DFT results

At the SOGGA level, a neutral Ir vacancy defect (next to 5 Al, 4 Cu, 2 Ir and 1 Mo) in MoIr4Cu3Al4 [C2] (36-atom simulation cell) shows a DOS within ~0.4 eV of E_F of 0.517 states/eV per atom.
At the optB88-vdW level, a neutral Pd vacancy (next to 12 Pd) in Pd7Cu [Fm-3m] (32-atom cell) (remark: doubtful) shows a DOS within ~0.4 eV of E_F of 1.347 states/eV per atom.
According to HSE06 hybrid DFT, a neutral C vacancy in ScTi2InC [P4/mmm] (30-atom cell) has a DOS within ~0.4 eV of E_F of 0.597 states/eV per atom.
According to HISS, a Mn substitutional on Co in Co2Pt3 [I4/mmm] (substituted fraction x = 1/10) has a DOS within ~0.4 eV of E_F of 0.273 states/eV per atom, a degree of spin polarisation around E_F of -22.37 %, a total spin magnetic moment of the cell of 28.91 μB and a maximum local spin moment of 4.292 μB.